Relaxed structures from a DFT study of interstitial Hf at the Lomer edge dislocation in Si (Fd-3m)

They can include metastable forms and reference structures, such as a clean host or a free molecule. Learned potentials proposed many of the starting structures, and made any amorphous part.

The defect in the dipole's cell (HfSi560, charge +1, net moment 1 μB), relaxed in r2SCAN:
561
Lattice="19.118 -19.3038 -1.9265 19.1181 19.3038 1.9234 0 0 15.3992" pbc="T T T"
Si 19.229 -17.237 0.002
Si 21.239 -15.857 -0.001
Si 17.455 -15.786 0.017
Si 15.892 -11.68 -0.001
Si 19.633 -11.73 -0.001
Si 23.466 -11.732 -0.003
Si 12.123 -11.563 -0.002
Si 25.441 -10.371 -0.003
Si 14.045 -10.298 -0.002
Si 17.78 -10.319 -0.002
Si 21.551 -10.34 -0.003
Si 8.271 -6.477 -0.002
Si 12.105 -6.476 -0.002
Si 15.808 -6.316 -0.002
Si 19.497 -6.202 -0.003
Si 23.339 -6.188 -0.004
Si 27.24 -6.095 -0.003
Si 31.253 -6.014 -0.004
Si 10.188 -5.239 -0.002
Si 6.491 -5.026 -0.002
Si 13.885 -5.025 -0.002
Si 17.552 -4.816 -0.003
Si 21.351 -4.81 -0.003
Si 25.209 -4.758 -0.004
Si 29.172 -4.685 -0.004
Si 33.343 -4.725 -0.004
Hf 29.655 -1.544 -0.007
Si 9.005 -1.245 -0.002
Si 11.383 -1.245 -0.002
Si 5.429 -0.764 -0.001
Si 14.962 -0.762 -0.003
Si 1.579 -0.703 -0.001
Si 18.824 -0.708 -0.003
Si 22.68 -0.674 -0.003
Si 35.976 -0.657 -0.004
Si 26.603 -0.586 -0.003
Si 32.352 -0.402 -0.005
Si 31.806 -1.729 1.833
Si 18.876 -18.584 1.924
Si 17.611 -14.452 1.942
Si 21.406 -14.489 1.925
Si 19.554 -13.085 1.931
Si 23.402 -13.131 1.924
Si 15.83 -12.992 1.923
Si 10.19 -9.019 1.923
Si 14.04 -9.015 1.924
Si 17.771 -8.986 1.924
Si 21.536 -8.956 1.925
Si 25.424 -8.948 1.93
Si 29.301 -8.918 1.92
Si 8.26 -7.752 1.923
Si 12.119 -7.75 1.923
Si 15.882 -7.626 1.924
Si 19.611 -7.564 1.924
Si 23.448 -7.575 1.927
Si 27.341 -7.503 1.934
Si 10.191 -3.995 1.923
Si 6.589 -3.726 1.924
Si 13.793 -3.725 1.923
Si 17.358 -3.462 1.923
Si 21.154 -3.445 1.923
Si 25.029 -3.367 1.916
Si 33.543 -3.313 1.899
Si 29.04 -3.224 1.918
Si 8.506 -2.477 1.923
Si 11.877 -2.478 1.924
Si 5.001 -2.096 1.924
Si 15.381 -2.095 1.923
Si 19.159 -2.051 1.924
Si 22.977 -2.022 1.926
Si 35.629 -2.009 1.922
Si 26.898 -1.935 1.936
Si 7.949 1.9 1.924
Si 12.444 1.9 1.923
Si 3.958 2.028 1.925
Si 16.441 2.026 1.923
Si 20.296 2.057 1.925
Si 24.089 2.1 1.932
Si 27.655 2.421 1.925
Si 31.028 2.454 1.939
Si 10.196 3.118 1.923
Si 14.337 3.35 1.923
Si 6.057 3.35 1.924
Si 18.281 3.443 1.923
Si 22.105 3.467 1.925
Si 25.726 3.685 1.91
Si 32.943 3.725 1.922
Si 29.327 3.961 1.907
Si 8.255 7.489 1.923
Si 12.128 7.493 1.923
Si 16.034 7.578 1.923
Si 19.877 7.565 1.923
Si 23.618 7.611 1.921
Si 27.382 7.736 1.921
Si 10.188 8.934 1.923
Si 14.054 8.945 1.923
Si 17.954 8.962 1.923
Si 21.728 8.977 1.921
Si 25.459 9.001 1.921
Si 29.311 9.006 1.921
Si 23.684 12.988 1.922
Si 16.112 13.142 1.923
Si 19.983 13.107 1.923
Si 18.124 14.503 1.923
Si 21.936 14.487 1.922
Si 34.609 2.175 1.974
Si 19.217 -17.242 3.85
Si 21.23 -15.862 3.848
Si 15.889 -11.681 3.849
Si 12.119 -11.567 3.848
Si 14.041 -10.3 3.848
Si 17.778 -10.32 3.849
Si 8.272 -6.478 3.849
Si 12.107 -6.476 3.848
Si 15.813 -6.315 3.849
Si 19.51 -6.198 3.849
Si 23.37 -6.17 3.849
Si 27.319 -6.04 3.849
Si 31.279 -6.014 3.831
Si 10.189 -5.24 3.848
Si 6.491 -5.026 3.848
Si 13.888 -5.025 3.849
Si 17.56 -4.816 3.848
Si 21.369 -4.808 3.85
Si 33.345 -4.711 3.83
Si 9.003 -1.245 3.848
Si 11.382 -1.245 3.849
Si 5.423 -0.764 3.85
Si 14.963 -0.762 3.849
Si 35.94 -0.658 3.849
Si 32.04 -0.501 3.838
Si 7.553 0.549 3.849
Si 12.834 0.549 3.849
Si 3.621 0.674 3.85
Si 16.769 0.673 3.849
Si 10.195 4.58 3.849
Si 6.177 4.747 3.849
Si 14.214 4.748 3.848
Si 18.106 4.813 3.848
Si 25.623 4.996 3.837
Si 33.018 5.024 3.849
Si 29.317 5.213 3.837
Si 8.235 6.043 3.849
Si 12.154 6.046 3.848
Si 16.105 6.176 3.848
Si 19.971 6.2 3.848
Si 23.692 6.292 3.841
Si 27.398 6.454 3.841
Si 31.23 6.463 3.844
Si 21.728 10.313 3.847
Si 25.458 10.285 3.847
Si 14.054 10.383 3.845
Si 17.956 10.352 3.848
Si 16.039 11.742 3.847
Si 19.885 11.739 3.847
Si 23.616 11.675 3.847
Si 12.121 11.834 3.842
Si 22.139 15.842 3.848
Si 18.337 15.873 3.846
Si 20.342 17.258 3.847
Si 17.417 -15.823 3.854
Si 19.635 -11.726 3.854
Si 23.465 -11.733 3.851
Si 25.44 -10.373 3.854
Si 21.552 -10.339 3.852
Si 25.255 -4.74 3.851
Si 29.285 -4.584 3.872
Si 1.563 -0.705 3.85
Si 18.827 -0.707 3.85
Si 22.692 -0.667 3.853
Si 26.628 -0.55 3.857
Si 20.636 0.714 3.85
Si 24.503 0.763 3.854
Si 34.154 0.798 3.864
Si 28.137 1.2 3.854
Si 30.521 1.226 3.858
Si 21.922 4.819 3.85
Si 18.864 -18.588 5.772
Si 17.597 -14.468 5.772
Si 21.403 -14.492 5.773
Si 19.545 -13.096 5.772
Si 23.399 -13.134 5.773
Si 15.828 -12.994 5.773
Si 10.189 -9.02 5.773
Si 14.04 -9.016 5.773
Si 17.773 -8.985 5.773
Si 21.545 -8.948 5.773
Si 25.439 -8.932 5.774
Si 29.31 -8.911 5.769
Si 8.26 -7.753 5.773
Si 12.118 -7.751 5.773
Si 15.882 -7.627 5.773
Si 19.615 -7.563 5.773
Si 23.46 -7.566 5.774
Si 27.363 -7.48 5.776
Si 10.191 -3.994 5.773
Si 6.585 -3.725 5.773
Si 13.798 -3.724 5.773
Si 17.374 -3.46 5.773
Si 21.196 -3.437 5.773
Si 25.141 -3.341 5.774
Si 33.478 -3.334 5.768
Si 29.313 -3.083 5.769
Si 8.504 -2.478 5.773
Si 11.879 -2.478 5.774
Si 4.993 -2.098 5.774
Si 15.39 -2.096 5.773
Si 19.181 -2.052 5.773
Si 23.035 -2.021 5.775
Si 35.586 -2.014 5.77
Si 27.039 -1.9 5.775
Si 31.595 -1.878 5.752
Si 7.946 1.899 5.774
Si 12.444 1.9 5.774
Si 3.952 2.026 5.775
Si 16.439 2.027 5.773
Si 20.294 2.058 5.774
Si 24.09 2.099 5.776
Si 34.556 2.122 5.783
Si 27.628 2.456 5.769
Si 31.011 2.473 5.776
Si 10.195 3.118 5.774
Si 6.053 3.349 5.774
Si 14.336 3.35 5.774
Si 18.28 3.443 5.774
Si 22.106 3.462 5.774
Si 25.706 3.704 5.769
Si 32.933 3.72 5.772
Si 29.313 3.976 5.768
Si 8.257 7.491 5.774
Si 12.129 7.495 5.773
Si 16.033 7.58 5.772
Si 19.877 7.566 5.773
Si 23.621 7.607 5.768
Si 27.383 7.731 5.769
Si 10.191 8.938 5.773
Si 14.053 8.948 5.772
Si 17.954 8.962 5.773
Si 21.731 8.974 5.77
Si 25.461 8.998 5.77
Si 29.308 9.004 5.771
Si 23.685 12.987 5.773
Si 19.984 13.106 5.773
Si 16.114 13.152 5.767
Si 18.125 14.503 5.77
Si 21.936 14.486 5.772
Si 19.216 -17.243 7.694
Si 21.229 -15.863 7.695
Si 17.417 -15.824 7.69
Si 15.889 -11.681 7.697
Si 19.636 -11.725 7.691
Si 23.469 -11.73 7.695
Si 12.119 -11.567 7.698
Si 25.445 -10.367 7.695
Si 14.042 -10.3 7.698
Si 17.779 -10.32 7.697
Si 21.554 -10.337 7.693
Si 8.272 -6.477 7.698
Si 12.109 -6.476 7.697
Si 15.816 -6.314 7.697
Si 19.517 -6.195 7.696
Si 23.383 -6.165 7.696
Si 27.344 -6.023 7.696
Si 31.277 -6.016 7.696
Si 10.19 -5.24 7.698
Si 6.491 -5.027 7.698
Si 13.89 -5.025 7.697
Si 17.565 -4.817 7.697
Si 21.38 -4.807 7.696
Si 25.274 -4.74 7.696
Si 33.345 -4.729 7.696
Si 29.313 -4.555 7.696
Si 9.002 -1.245 7.697
Si 11.382 -1.244 7.698
Si 5.419 -0.765 7.698
Si 14.966 -0.763 7.697
Si 1.554 -0.707 7.698
Si 18.833 -0.708 7.697
Si 22.704 -0.666 7.697
Si 35.921 -0.662 7.695
Si 26.651 -0.545 7.696
Si 31.984 -0.538 7.696
Si 7.551 0.548 7.698
Si 12.835 0.549 7.697
Si 3.615 0.672 7.698
Si 16.772 0.672 7.697
Si 20.642 0.713 7.697
Si 24.516 0.763 7.697
Si 34.12 0.778 7.695
Si 28.129 1.227 7.696
Si 30.512 1.236 7.696
Si 10.195 4.581 7.698
Si 6.176 4.747 7.698
Si 14.213 4.749 7.698
Si 18.103 4.815 7.698
Si 21.92 4.819 7.697
Si 25.613 5.006 7.697
Si 33.019 5.022 7.696
Si 29.31 5.222 7.696
Si 8.235 6.044 7.699
Si 12.154 6.047 7.698
Si 16.103 6.178 7.698
Si 19.97 6.2 7.698
Si 23.685 6.298 7.697
Si 27.392 6.459 7.697
Si 31.229 6.461 7.696
Si 21.73 10.31 7.697
Si 25.46 10.281 7.697
Si 14.056 10.388 7.694
Si 17.955 10.355 7.696
Si 16.039 11.748 7.694
Si 19.887 11.737 7.697
Si 23.618 11.672 7.697
Si 12.127 11.843 7.693
Si 22.126 15.842 7.697
Si 18.305 15.87 7.697
Si 20.321 17.254 7.697
Si 18.876 -18.584 9.62
Si 17.61 -14.454 9.602
Si 21.405 -14.491 9.617
Si 19.553 -13.086 9.612
Si 23.401 -13.134 9.617
Si 15.83 -12.993 9.621
Si 10.191 -9.019 9.623
Si 14.042 -9.015 9.621
Si 17.774 -8.985 9.62
Si 21.543 -8.952 9.619
Si 25.438 -8.933 9.618
Si 29.309 -8.911 9.623
Si 8.261 -7.752 9.623
Si 12.12 -7.751 9.622
Si 15.884 -7.627 9.621
Si 19.616 -7.563 9.62
Si 23.458 -7.569 9.618
Si 27.362 -7.481 9.615
Si 10.191 -3.994 9.622
Si 6.585 -3.725 9.622
Si 13.798 -3.724 9.622
Si 17.374 -3.46 9.621
Si 21.196 -3.437 9.62
Si 25.141 -3.341 9.618
Si 33.478 -3.334 9.624
Si 29.313 -3.083 9.623
Si 8.504 -2.478 9.622
Si 11.879 -2.478 9.622
Si 4.993 -2.098 9.623
Si 15.391 -2.096 9.621
Si 19.181 -2.052 9.621
Si 23.035 -2.021 9.619
Si 35.586 -2.014 9.621
Si 27.039 -1.9 9.618
Si 31.595 -1.878 9.639
Si 7.946 1.899 9.622
Si 12.444 1.9 9.622
Si 3.952 2.026 9.622
Si 16.439 2.027 9.621
Si 20.294 2.058 9.62
Si 24.09 2.099 9.618
Si 34.555 2.122 9.608
Si 27.628 2.455 9.624
Si 31.011 2.473 9.617
Si 10.195 3.118 9.622
Si 6.054 3.348 9.622
Si 14.336 3.35 9.622
Si 18.279 3.443 9.622
Si 22.106 3.462 9.621
Si 25.706 3.703 9.624
Si 32.933 3.719 9.619
Si 29.313 3.976 9.624
Si 8.26 7.494 9.622
Si 12.13 7.498 9.622
Si 16.032 7.583 9.623
Si 19.875 7.568 9.622
Si 23.62 7.607 9.625
Si 27.383 7.731 9.624
Si 10.194 8.943 9.622
Si 14.053 8.953 9.623
Si 17.953 8.966 9.623
Si 21.73 8.975 9.624
Si 25.46 8.998 9.624
Si 29.308 9.004 9.622
Si 23.684 12.987 9.621
Si 16.116 13.145 9.623
Si 19.983 13.106 9.622
Si 18.122 14.5 9.622
Si 21.934 14.485 9.622
Si 19.229 -17.238 11.541
Si 21.238 -15.858 11.544
Si 17.454 -15.787 11.527
Si 15.892 -11.681 11.545
Si 19.632 -11.731 11.542
Si 23.465 -11.735 11.541
Si 12.123 -11.564 11.547
Si 25.44 -10.374 11.538
Si 14.045 -10.298 11.546
Si 17.78 -10.32 11.545
Si 21.55 -10.342 11.542
Si 8.272 -6.477 11.547
Si 12.108 -6.476 11.547
Si 15.813 -6.315 11.546
Si 19.51 -6.198 11.544
Si 23.37 -6.171 11.542
Si 27.318 -6.04 11.542
Si 10.19 -5.239 11.547
Si 6.491 -5.026 11.547
Si 13.889 -5.025 11.546
Si 17.561 -4.816 11.545
Si 21.369 -4.808 11.543
Si 25.254 -4.741 11.54
Si 29.284 -4.585 11.519
Si 9.003 -1.245 11.546
Si 11.382 -1.245 11.547
Si 5.423 -0.764 11.547
Si 14.963 -0.762 11.545
Si 1.563 -0.705 11.546
Si 18.827 -0.707 11.544
Si 22.691 -0.667 11.54
Si 35.939 -0.658 11.541
Si 26.627 -0.55 11.536
Si 7.554 0.549 11.547
Si 12.834 0.549 11.546
Si 3.621 0.673 11.547
Si 16.769 0.673 11.546
Si 20.636 0.714 11.543
Si 24.503 0.763 11.54
Si 34.154 0.798 11.527
Si 28.137 1.2 11.539
Si 30.521 1.226 11.535
Si 10.196 4.58 11.546
Si 6.178 4.747 11.545
Si 14.214 4.749 11.547
Si 18.105 4.814 11.546
Si 21.922 4.819 11.544
Si 33.018 5.023 11.542
Si 8.236 6.044 11.546
Si 12.154 6.047 11.546
Si 16.104 6.178 11.547
Si 19.971 6.2 11.546
Si 31.23 6.463 11.548
Si 21.728 10.314 11.547
Si 25.458 10.285 11.547
Si 17.955 10.355 11.549
Si 19.884 11.74 11.548
Si 23.616 11.675 11.546
Si 22.126 15.842 11.546
Si 18.305 15.87 11.547
Si 20.321 17.254 11.546
Si 31.279 -6.014 11.562
Si 33.344 -4.711 11.563
Si 32.041 -0.501 11.553
Si 25.622 4.996 11.555
Si 29.316 5.213 11.554
Si 23.692 6.292 11.553
Si 27.398 6.454 11.552
Si 14.055 10.388 11.551
Si 16.039 11.748 11.552
Si 12.127 11.843 11.552
Si 34.608 2.173 13.418
Si 18.898 -18.576 13.472
Si 17.605 -14.459 13.471
Si 21.406 -14.49 13.471
Si 19.551 -13.089 13.471
Si 23.402 -13.131 13.47
Si 15.833 -12.989 13.472
Si 10.19 -9.017 13.472
Si 14.041 -9.015 13.471
Si 17.771 -8.987 13.47
Si 21.536 -8.957 13.468
Si 25.424 -8.949 13.462
Si 29.301 -8.918 13.472
Si 8.26 -7.751 13.472
Si 12.12 -7.75 13.472
Si 15.883 -7.626 13.471
Si 19.611 -7.564 13.469
Si 23.448 -7.575 13.465
Si 27.341 -7.503 13.457
Si 10.191 -3.994 13.472
Si 6.589 -3.726 13.472
Si 13.793 -3.725 13.472
Si 17.358 -3.462 13.471
Si 21.154 -3.445 13.469
Si 25.027 -3.368 13.476
Si 33.543 -3.312 13.493
Si 29.037 -3.225 13.473
Si 8.506 -2.477 13.472
Si 11.877 -2.478 13.472
Si 5.001 -2.096 13.473
Si 15.381 -2.095 13.471
Si 19.159 -2.051 13.47
Si 22.976 -2.022 13.467
Si 35.629 -2.009 13.469
Si 26.896 -1.937 13.457
Si 7.949 1.899 13.471
Si 12.444 1.9 13.472
Si 3.958 2.028 13.471
Si 16.441 2.027 13.471
Si 20.296 2.057 13.469
Si 24.089 2.101 13.461
Si 27.654 2.421 13.466
Si 31.028 2.454 13.454
Si 10.196 3.119 13.471
Si 6.057 3.35 13.471
Si 14.337 3.35 13.472
Si 18.281 3.444 13.471
Si 22.105 3.467 13.469
Si 25.726 3.685 13.483
Si 32.943 3.725 13.47
Si 29.327 3.961 13.485
Si 8.257 7.49 13.471
Si 12.129 7.494 13.472
Si 16.033 7.58 13.473
Si 19.877 7.565 13.472
Si 23.618 7.611 13.473
Si 27.382 7.736 13.472
Si 10.191 8.938 13.472
Si 14.053 8.948 13.473
Si 17.954 8.962 13.472
Si 21.728 8.977 13.472
Si 25.459 9.001 13.472
Si 29.31 9.005 13.471
Si 23.684 12.989 13.471
Si 19.983 13.108 13.472
Si 16.113 13.152 13.479
Si 18.124 14.504 13.475
Si 21.935 14.487 13.472
Si 31.807 -1.728 13.559
Si 7.557 0.55 15.397
Si 12.833 0.55 15.397
Si 3.631 0.677 15.398
Si 16.768 0.674 15.397
Si 20.631 0.717 15.396
Si 24.471 0.785 15.396
Si 34.324 0.949 15.397
Si 28.161 1.166 15.395
Si 30.606 1.206 15.396
Si 10.196 4.58 15.397
Si 6.177 4.746 15.397
Si 14.214 4.747 15.397
Si 18.106 4.812 15.397
Si 21.923 4.818 15.397
Si 25.62 5.002 15.396
Si 33.025 5.023 15.395
Si 29.317 5.224 15.396
Si 8.235 6.043 15.396
Si 12.154 6.045 15.397
Si 16.105 6.176 15.397
Si 19.971 6.199 15.397
Si 23.689 6.295 15.396
Si 27.396 6.46 15.396
Si 31.236 6.465 15.396
Si 21.727 10.314 15.396
Si 25.458 10.286 15.396
Si 14.054 10.383 15.4
Si 17.956 10.352 15.397
Si 16.039 11.742 15.398
Si 19.884 11.74 15.397
Si 23.616 11.676 15.396
Si 12.121 11.834 15.403
Si 22.139 15.842 15.397
Si 18.337 15.873 15.399
Si 20.342 17.258 15.397
